First-principles data

Crystal & Case & Method & Remark & Result \\
\hline
dimerized Si$_{0.5}$Ge$_{0.5}$(100) with OH at the Si end and H at the Ge end of each dimer, on alternating sides of the row & etch step (*Ge)(*GeH)(*Si)Si(OH) + HBr(g) → (*Ge)(*GeH)SiBr(OH) + *SiH (HBr breaking the Si-Si back bond), initial coordination shell of Si: O at 1.66 Å, Si at 2.36 Å, two Ge at 2.40 and 2.47 Å, rupture of the 2.36 Å bond, supercell area 1.22 nm² & HSE06-D3(BJ)//r²SCAN+rVV10 & not checked against measurements; one random arrangement of the alloy & ΔE$_{ads}$ prior to reaction (< 0 when bound) -0.50 eV \\
Si(111), with one H on each top Si atom & etch step (*Si)GeHF2 + HCl(g) → *SiH + GeHClF2(g) (HCl breaking the last Ge-Si back bond), 1.15 nm² cell & rev-vdW-DF2//r²SCAN+rVV10 & not checked against measurements & ΔE$_{ads}$ prior to reaction (< 0 when bound) -0.27 eV; reaction energy from separated reactants to separated products -0.08 eV; ΔE$_{rxn}$ from isolated reactants to adsorbed products (before desorption) -0.27 eV; desorption energy of the gas-phase product 0.19 eV \\
alpha-cristobalite SiO$_2$ (101) surface, single silanol coverage 4.9 /nm² & reaction O-BCl2* + NH3 → O-BCl(NH2)* + HCl (co-reactant's ligand exchange; following O-H* + BCl3 → O-BCl2* + HCl; the grafted B is bonded to one O of the surface), lateral cell area of 1.63 nm² & ωB97M-V//r²SCAN+rVV10 with a CCSD(T) cluster correction & not checked against measurements & adsorption energy of the reactant before it reacts (negative values mean binding) -1.50 eV \\